Computed values

With RPBE, we obtain for Hf2TiWSi4 in Pmmm, #47 (under an applied pressure of 12 GPa) a density of states within about 0.2 eV of the Fermi level of 0.509 states/eV per atom. With PET-OMat-S (machine-learned potential), we obtain for TaV3N4 in R-3m, #166 (under an applied pressure of 1.5 GPa) a volume of 9 Å³ per atom. Experimentally, unstrained La2Ti2O7 (monoclinic layered perovskite, P21) has a density of 5.78 g/cm³ (theoretical density from unit cell). With GGA-PBEsol, we obtain for orthorhombic lanthanum dititanate in Cmc21, #36 (uniaxially strained by -1.2% along [010]) a lattice constant a of 3.904 Å, a lattice constant b of 25.13 Å, a lattice constant c of 5.544 Å, a density of 5.929 g/cm³, a mean distance to the nearest neighbour of 1.970 Å and a shortest distance from O to its first shell of neighbours of 1.786 Å. Calculations on In4Te2SeS in Fmm2 (+2% biaxial strain in the (010) plane) with DFT-LDA yield a calculated band gap of 0.0 eV. With PW91, we obtain for CrNb3N4 in R-3m, #166 a calculated band gap of 0.0 eV. Calculations on a free-standing 2D crystal of Fe2SSe with r²SCAN (remark: doubtful: the k-mesh, or the interpolation on it, may be too coarse) yield a work function of 4.6 eV. With GGA-PBE, we obtain for Ga5NAs4 in R3m, #160 a density of states within about 0.2 eV of the Fermi level of 0.081 states/eV per atom. With GGA-PBE, we obtain for delta-molybdenum mononitride in P63mc, #186 (under uniaxial strain of +2% in the [0001] direction, other dimensions fixed) a density of states within about 0.4 eV of the Fermi level of 0.431 states/eV per atom and a uniaxial stress, positive in tension of 13.80 GPa.